Crystal; Symmetry; Case; Theory; Result; measured
Sr3PbSe2S2; P4/mmm, No. 123; -; r²SCAN+rVV10; volume per atom 28.5 Å3/atom; -
FeAsO4; Pbcn, No. 60; -; r²SCAN+U; "D_calc 5.45 g cm⁻³; decomposition energy ΔEd (compound minus competing phases) -32 meV per atom"; FeAsO4 (monoclinic, P21/c): density 4.32 g/cm³ (single crystal, specific gravity)
CuSbTeSe; Cmc21; -; HSE06; formation enthalpy -0.18 eV/atom; -
Na5SrNbP4; Cmc21; -; HSE06; calculated bandgap 2.13 eV; -
Tb2InGe2; P4/mbm, No. 127; -; r²SCAN with the coupling to phonons; r2SCAN Sommerfeld coefficient 7.91 mJ/(mol K²); -
LiTl2MoF6; Fm-3m, No. 225; -; r²SCAN+U; volume per atom 14.6 Å3/atom; -
ScGeO(102); P4/nmm, No. 129; -; r2SCAN; E_surf 0.99 J m-2; -
Ag2CuPTeSe3; Pmn21, No. 31; -; r2SCAN; formation enthalpy -0.10 eV/atom; -
ilmenite NiTiO3(10-17); -; -; r2SCAN; E_surf 1.14 J m-2; -
Ba3SiO; P63/m; -; a learned potential, harmonic, on a structure that the potential relaxed and DFT didn't; "lowest Γ-point optical phonon frequency from a machine-learned potential (negative if imaginary) 57 cm-1; ML-potential frequency of the top Gamma-point phonon excluding the LO shift 382 cm-1; MLIP-predicted frequency of the softest cell-doubling mode (negative for an unstable mode) 23 cm-1; most negative phonon frequency (MLIP, 0 if no imaginary modes) 0 cm-1; MLIP maximum phonon frequency 382 cm-1; MLIP-predicted mean phonon wavenumber 136 cm-1"; -
As2S3; Pmn21; -; r2SCAN; optical dielectric constant calculated with r2SCAN 5.93; As2S3 (phase not stated): electronic permittivity 7.5
ordered Cd0.75Zn0.25Te; P-43m, No. 215; -; r²SCAN+rVV10; calculated bandgap 1.29 eV; -
Ag2Mg4ScAlS8; Cmmm; -; r2SCAN; "shear modulus of elasticity 42 GPa; E 108 GPa"; -
NbO2I; Cm, No. 8; -; r²SCAN+rVV10; volume per atom 21.8 Å3/atom; -
Ni5MnTi2O12; R3, No. 146; -; r²SCAN+U; "shear modulus of elasticity 99 GPa; E 255 GPa"; -
ZnBe4O5; I-4, No. 82; -; r²SCAN+U; formation enthalpy -2.73 eV/atom; -
RbCdAlTe3; C2/c, No. 15; -; HSE06; magnetic moment per atom 0.00 μ_B/atom; -
La2Pd5Au12; R-3m; -; r2SCAN; "λ⟨ω²⟩ (r2SCAN) 27 meV²; logarithmic moment ω_log of the Eliashberg spectral function at the r2SCAN level 7.2 meV"; -
K2TlY2ScS6; C2/m, No. 12; -; B3LYP; "calculated lowest direct bandgap 3.85 eV; D_calc 3.70 g cm⁻³; decomposition energy ΔEd (compound minus competing phases) 8 meV per atom"; -
K2CuV2O7; P-421m; -; r²SCAN+rVV10; "D_calc 3.04 g cm⁻³; decomposition energy ΔEd (compound minus competing phases) 17 meV per atom; cohesive energy 5.24 eV/atom"; -
ilmenite MgSnO3; -; temperature: 300, grain: 20; Boltzmann equation in r²SCAN; "average κL at 300 K (BTE, r2SCAN) 14.00 W/(m K); worst-direction phonon thermal conductivity kph at 300 K (Boltzmann transport, r2SCAN) 13.62 W/(m K); max-to-min anisotropy ratio of the phonon thermal conductivity at 300 K from r²SCAN BTE calculations 1.04; average phonon linewidth-to-frequency ratio at 300 K from the Boltzmann transport equation with r2SCAN 1.24 %; wave-like tunneling fraction of the lattice thermal conductivity at 300 K from the Boltzmann transport equation with r2SCAN 2.01 %; mean phonon thermal conductivity κph at 300 K and 20 nm grain size calculated with the r2SCAN functional 4.1 W/(m K)"; MgSnO3 (phase not stated): thermal conductivity 0.0761 W/(cm K) (317.3 K, bulk density 5.18 g/cm3, water absorption 0.26%)
Mn3N(11-22); P6322, No. 182; -; r2SCAN; work function Φ 3.67 eV; -
Cu4Si; I4/m; -; r2SCAN; volume per atom 11.5 Å3/atom; -
K2BaOs4O12; R-3, No. 148; -; r²SCAN+rVV10; volume per atom 14.8 Å3/atom; -
MgCu2Ge; I41/amd, No. 141; -; r2SCAN; "D_calc 6.12 g cm⁻³; decomposition energy ΔEd (compound minus competing phases) 28 meV per atom; cohesive energy 3.48 eV/atom; DOS at the Fermi level 0.26 per eV per atom"; -
tetragonal SiS2; -; -; r2SCAN; calculated lowest direct bandgap 3.71 eV; -
SrTi2SnO6; Amm2; -; a switching path (energies and Berry phases in r²SCAN); ideal polarisation reversal field 20.1 MV/cm; -
AuGaO2; R-3m, No. 166; -; HSE06; "calculated lowest direct bandgap 2.92 eV; calculated SOC-corrected band gap 0.97 eV"; -
Li3Sc2Al15; R-3m; -; r2SCAN; "energy width of the hyperbolic regime 0.00 eV; C* 1; perceptual lightness L* 88; CIELAB a* -1; CIE b* -1; lowest principal plasma energy 5.07 eV"; -
CaHfZrN3; P3m1, No. 156; -; r2SCAN; "lowest principal plasma energy 1.22 eV; median-to-maximum ratio of the plasma frequencies along the three principal axes 1; solar absorptance of a flat surface 49 %; visible light transmittance of a film 200 nm thick 6 %; plasmonic FOM (−Re ε/Im ε) at 555 nm 0.00; optical reflectivity at a wavelength of 555 nm 15 %"; -
rock-salt CaSe; Fm-3m; -; HSE06; calculated bandgap 3.00 eV; band gap 3.85 eV (NaCl structure, 2 K, indirect, X-Gamma)
LaYTi2O5S2; I4mm; -; r2SCAN; optical dielectric constant calculated with r2SCAN 6.20; -